formula & space group & observed & method & E_coh (SOC) [eV per atom] \\
\hline
NaCaTaO4 & Cmcm & - & r²SCAN & 6.10 \\
triclinic rubidium hexafluoroiridate(V) & #2 & - & r²SCAN & 3.73 \\
monoclinic C₁₄H₁₈Cl₂N₂Pt & #14 & - & r²SCAN+rVV10 & 4.70 \\
monoclinic tantala & #12 & Ta2O5 (phase not stated): cohesive energy 7.16 eV per atom (atomization enthalpy at 298 K, from measured heats, thermochemical cycle) & r²SCAN & 7.11 \\